Computed values

Compound; Space group; Case; Theory; Remark; Result
α-alumina; #167; O vacancy next to a Zn dopant on an Al site (VO–ZnAl), charge +2, spin 1/2, about C1 symmetry; PBEsol on HSE06 geometries; -; "net spin on all the Al atoms 0.00 electrons; net spin on all the O atoms 0.87 electrons; net spin on all the Zn atoms 0.13 electrons"
wurtzite aluminum nitride; -; Fe dopant on an Al site (FeAl), charge +1, spin 2, about C3v symmetry; r2SCAN on HSE06 geometries; -; "net spin on all the Al atoms 0.13 electrons; net spin on all the Fe atoms 3.44 electrons; net spin on all the N atoms 0.43 electrons"
monoclinic ZrO2; P21/c; Al on Zr's site next to Al on Zr's site, charge -1, spin 1/2, about C1 symmetry; DD-PBE0 on HSE06 geometries; this charge is never the stable one; "net spin on all the Al atoms -0.01 electrons; net spin on all the O atoms 1.02 electrons; net spin on all the Zr atoms -0.01 electrons"
hafnium silicate; #141; Y dopant on a Hf site next to an Al dopant on a Si site (YHf–AlSi), charge -1, spin 1/2, about Cs symmetry; r2SCAN on HSE06 geometries; -; "net spin on all the Al atoms -0.01 electrons; net spin on all the Hf atoms -0.01 electrons; net spin on all the O atoms 1.03 electrons; net spin on all the Si atoms 0.00 electrons; net spin on all the Y atoms -0.01 electrons"
cubic yttrium oxide; #206; N dopant on an O site next to an Al dopant on an Y site (NO–AlY), charge +2, spin 1/2, on the Y site with 6 O at a mean 2.28 Å, about C1 symmetry; HSE06; -; "net spin on all the Al atoms 0.00 electrons; net spin on all the N atoms 0.77 electrons; net spin on all the O atoms 0.23 electrons; net spin on all the Y atoms 0.00 electrons"
3C-SiC; F-43m; Al on Si's site next to Al on Si's site, 3C polytype, charge -1, spin 1/2, about C2v symmetry; DD-PBE0 on HSE06 geometries; -; "net spin on all the Al atoms 0.06 electrons; net spin on all the C atoms 0.91 electrons; net spin on all the Si atoms 0.03 electrons"
α-quartz germanium dioxide; #152; F dopant on an O site next to an Al dopant on a Ge site (FO–AlGe), charge -1, spin 1/2, about C1 symmetry; DD-PBE0 on HSE06 geometries; this charge is never the stable one; "net spin on all the Al atoms 0.00 electrons; net spin on all the F atoms 0.12 electrons; net spin on all the Ge atoms 0.52 electrons; net spin on all the O atoms 0.36 electrons"
magnesium oxide; #225; Ti dopant on a Mg site next to an Al dopant on a Mg site (TiMg–AlMg), charge 0, spin 3/2, about C2v symmetry; DD-PBE0 on HSE06 geometries; -; "net spin on all the Al atoms 0.01 electrons; net spin on all the Mg atoms 0.24 electrons; net spin on all the O atoms 0.48 electrons; net spin on all the Ti atoms 2.27 electrons"
tetragonal rutile tin dioxide; -; F dopant on an O site next to an Al dopant on a Sn site (FO–AlSn), charge +1, spin 1/2, about Cs symmetry; r2SCAN on HSE06 geometries; -; "net spin on all the Al atoms -0.01 electrons; net spin on all the F atoms 0.00 electrons; net spin on all the O atoms 1.03 electrons; net spin on all the Sn atoms -0.02 electrons"
rutile titanium dioxide; #136; Ga dopant on a Ti site next to an Al dopant on a Ti site (GaTi–AlTi), charge -1, spin 1/2, about C1 symmetry; PBEsol on HSE06 geometries; this charge is never the stable one; "net spin on all the Al atoms 0.00 electrons; net spin on all the Ga atoms -0.01 electrons; net spin on all the O atoms 1.09 electrons; net spin on all the Ti atoms -0.08 electrons"
beta-Ga2O3; C2/m; Al on Ga's site next to Ca on Ga's site, charge +1, spin 1, on the Ga site with 6 O at a mean 2.00 Å and the Ga site with 6 O at a mean 2.00 Å, about C1 symmetry; r2SCAN on HSE06 geometries; -; "net spin on all the Al atoms -0.01 electrons; net spin on all the Ca atoms -0.01 electrons; net spin on all the Ga atoms -0.03 electrons; net spin on all the O atoms 2.05 electrons"
hexagonal La2O3; P-3m1; Al on La's site next to N on O's site, charge +2, spin 1/2, on the O site with 4 La at a mean 2.39 Å, about C1 symmetry; r2SCAN on HSE06 geometries; -; "net spin on all the Al atoms 0.00 electrons; net spin on all the La atoms 0.01 electrons; net spin on all the N atoms 0.67 electrons; net spin on all the O atoms 0.32 electrons"